First-principles data

When CrVO4-type AlPO4 is calculated with DFT-r2SCAN, the computed smallest direct band-gap energy E_g,dir is 6.25 eV.
We ran DFT-r2SCAN on TaMnAl (Imma) and found that its largest atomic magnetic moment is 2.92 Bohr magnetons, its J_s is 0.00 T, its absolute spin polarisation at the Fermi level is 0.00 % and its energy advantage of parallel spin alignment over the best alternative arrangement is -138 meV per magnetic atom.
When RuOs2O6 (P42/mnm) is calculated with DFT-r2SCAN, the smallest principal value of the plasma frequency tensor is 2.78 eV, the largest plasma energy ħω_p along any direction is 3.03 eV, the square root of the Fermi-surface average of v_F² is 3.05 10⁵ m/s, the resistivity × mean free path (ρλ) is 18.3 10⁻¹⁶ Ω m², the best-axis resistivity scaling figure of merit ρ_0 × λ is 17.2 10⁻¹⁶ Ω m² and the ρ_0λ along the worst transport axis is 21.1 10⁻¹⁶ Ω m².
We ran DFT-r2SCAN on Cs4NaPbNS3 (Cmcm) and found that its ΔH_f is -0.73 eV atom⁻¹.
We ran r²SCAN+rVV10 on Ti3As4 (titanium arsenide) (C2/m, monoclinic) (remark: the magnetic order is undecided) and found that its net magnetization is 0.00 μB/atom.
We ran DFT-r2SCAN on MgB12H9 (P1) and found that its ΔH_f is -0.25 eV atom⁻¹.
When Ga2MgSiO6 (Cmcm, orthorhombic) is calculated with DFT-r2SCAN, the atomic volume is 10.0 Å3/atom.
When Au4ZrO4 (P1) is calculated with DFT-r2SCAN, the atomic volume is 14.3 Å3/atom.
In experiments on SO3 (β, P21/c), the formation enthalpy is -105.92 kcal/mol, or -1.1483 eV/atom (298 K). We ran r²SCAN+D4 on S4O12 (P-421c) and found that its ΔH_f is -1.15 eV atom⁻¹.
We ran r²SCAN+U+rVV10 on NaMnVO4 (sodium manganese vanadium oxide) (Pnma, orthorhombic) and found that its ΔH_f is -2.31 eV atom⁻¹.
We ran DFT-r2SCAN on intermetallic HfRu5Cu2 (I4/mmm, tetragonal) and found that its largest atomic magnetic moment is 1.10 Bohr magnetons, its J_s is 0.46 T, its absolute spin polarisation at the Fermi level is 2 % and its energy advantage of parallel spin alignment over the best alternative arrangement is 38 meV per magnetic atom.
When Sc2Ir2B (C2/c) is calculated with DFT-r2SCAN, the crystal density is 9.96 g cm⁻³, the formation energy with respect to competing phases is 219 meV atom⁻¹, the atomisation energy per atom is 6.50 eV atom⁻¹ and the total DOS at the Fermi energy is 0.50 per eV per atom.
When Y2Pt3Si (P21/c) is calculated with DFT-r2SCAN, the ΔH_f is -1.27 eV atom⁻¹.
We ran r²SCAN+rVV10 on Au2SO3Se3 (Pmma, orthorhombic) and found that its net magnetization is 0.00 μB/atom.
When Cu3ZnFe8O16 (copper zinc iron oxide) (P1, triclinic) is calculated with r²SCAN+U, the largest atomic magnetic moment is 3.99 Bohr magnetons, the J_s is 0.66 T and the energy advantage of parallel spin alignment over the best alternative arrangement is -119 meV per magnetic atom.
When CdGaAlS4 (I-4) (gap: G0W0, wavelength: 589, thickness: 500) is calculated with r²SCAN with independent particles and G0W0's gap, at long wavelengths, the long-wavelength refractive index (IPA) is 2.17 and the Δn(ω→0) in the IPA is 0.011.
When NaBi2InSe4 (sodium bismuth indium selenide) (R-3m, rhombohedral) (start: HSE06) is calculated with G0W0 from HSE06 with spin-orbit coupling, the energy margin of the class assignment at the G0W0 level is 0.33 eV and the E_inv (G0W0, negative for inverted bands) is 0.33 eV.
We ran DFT-r2SCAN on intermetallic HfV2Co (Cm, monoclinic) (remark: the magnetic order is undecided) and found that its net magnetization is 0.14 μB/atom.
We ran DFT-r2SCAN on LuReN3 (lutetium rhenium nitride) (Pnma, orthorhombic) and found that its crystal density is 12.01 g cm⁻³, its formation energy with respect to competing phases is 7 meV atom⁻¹, its atomisation energy per atom is 6.10 eV atom⁻¹ and its total DOS at the Fermi energy is 0.26 per eV per atom.
We ran r²SCAN+rVV10 on HfMoO5 (P4/n) and found that its atomic volume is 14.2 Å3/atom.
When Li6Ir2O7 (lithium iridium oxide) (C2/m, monoclinic) is calculated with DFT-r2SCAN, the computed band gap is 0.92 eV.
We ran DFT-r2SCAN on the (21-30) surface of ScFeGe (scandium iron germanide) (P-62m, hexagonal) and found that its surface energy γ is 1.74 J/m².
We ran DFT-PBEsol on V3Fe2C2 (I4/mmm) and found that its modulus of elasticity in shear is 154 GPa and its E-modulus is 389 GPa.
When intermetallic RbAgSnBi2 (P3m1, trigonal) is calculated with DFT-r2SCAN, the crystal density is 6.43 g cm⁻³, the formation energy with respect to competing phases is 132 meV atom⁻¹, the atomisation energy per atom is 2.37 eV atom⁻¹ and the total DOS at the Fermi energy is 0.45 per eV per atom.